crystal & case & method & newly formed C-O bond length in the product (shorter of two) [Å] & longer of the two new C-O bond distances in the product [Å] \\
\hline
hydroxylated (-111) surface of monoclinic HfO2, bearing 2.3 terminal and 2.3 bridging OH groups per square nanometre & reaction O-Hf(C5H5)(NMe2)2* + O3 → O-Hf(NMe2)2(C5H5O3)* (oxidant's insertion; following O-H* + HfCp(NMe2)3 → O-Hf(C5H5)(NMe2)2* + HNMe2; the grafted Hf is bonded to two O of the surface), 1.31 nm² slab cell & r2SCAN+rVV10 & 1.44 & 1.44 \\